We ran r2SCAN meta-GGA on La3Pt2Cu4 in C2/m and found that its field gradient Vzz (Pt) is 24.3 ×10²¹ V/m² and its field gradient's asymmetry (Pt) is 0.66.
When Au1 Hf1 Pt1 in I4mm, #107 is calculated with r2SCAN meta-GGA, the field gradient Vzz (Hf) is -0.67 ×10²¹ V/m², the quadrupole coupling size (Hf) is 54.6 MHz, the highest NQR line (Hf) is 11.7 MHz, the field gradient Vzz (Pt) is -17.6 ×10²¹ V/m² and the field gradient's asymmetry (Pt) is 0.00.
We ran r2SCAN meta-GGA on Al3 Au2 Hf1 Ir1 Ti2 in Amm2, #38 and found that its field gradient Vzz (Ir) is -14.7 ×10²¹ V/m², its field gradient's asymmetry (Ir) is 0.26, its quadrupole coupling size (Ir) is 289 MHz and its highest NQR line (Ir) is 146 MHz.
When Pt4 Sr2 Zn5 in Fmmm, #69 is calculated with r2SCAN meta-GGA, the field gradient Vzz (Pt) is -8.54 ×10²¹ V/m² and the field gradient's asymmetry (Pt) is 0.64.
We ran r2SCAN meta-GGA on Al1 Au1 Ba1 Zn2 in Imm2, #44 and found that its field gradient Vzz (Au) is 14.7 ×10²¹ V/m² and its field gradient's asymmetry (Au) is 0.30.
We ran r2SCAN meta-GGA on CoPtGe2 in P21/m and found that its field gradient Vzz (Pt) is 16.7 ×10²¹ V/m² and its field gradient's asymmetry (Pt) is 0.59.
When Au1 Na1 Pb1 S2 in P2/c, #13 is calculated with r2SCAN+rVV10, the field gradient Vzz (Au) is -59.3 ×10²¹ V/m², the field gradient's asymmetry (Au) is 0.12, the quadrupole coupling size (Au) is 785 MHz and the highest NQR line (Au) is 393 MHz.
We ran r2SCAN meta-GGA on Ag3 Au1 Ba2 Zn4 in P-4m2, #115 and found that its field gradient Vzz (Au) is 24.5 ×10²¹ V/m² and its field gradient's asymmetry (Au) is 0.00.
When Bi2 Hg1 O6 Pd1 in R3, #146 is calculated with r2SCAN meta-GGA, the field gradient Vzz (Hg) is 28.0 ×10²¹ V/m², the field gradient's asymmetry (Hg) is 0.00, the quadrupole coupling size (Hg) is 262 MHz and the highest NQR line (Hg) is 131 MHz.
When Au2 Ti1 V5 in P-4m2, #115 is calculated with r2SCAN meta-GGA, the field gradient Vzz (Au) is 1.70 ×10²¹ V/m² and the field gradient's asymmetry (Au) is 0.05.
We ran r2SCAN meta-GGA on Ir1 Sn2 Sr2 in C2/m, #12 and found that its field gradient Vzz (Ir) is 16.9 ×10²¹ V/m², its field gradient's asymmetry (Ir) is 0.10, its quadrupole coupling size (Ir) is 334 MHz and its highest NQR line (Ir) is 167 MHz.
When IrPd2Zn8 in Immm is calculated with r2SCAN meta-GGA, the field gradient Vzz (Ir) is -10.7 ×10²¹ V/m², the field gradient's asymmetry (Ir) is 0.77, the quadrupole coupling size (Ir) is 211 MHz and the highest NQR line (Ir) is 115 MHz.